Computed values

1. bixbyite scandium oxide, N–N complex (N_O–N_O), charge state +3, C1 symmetry: RPBE at r2SCAN's lattice bond length N-N (at the defect) 1.187 Å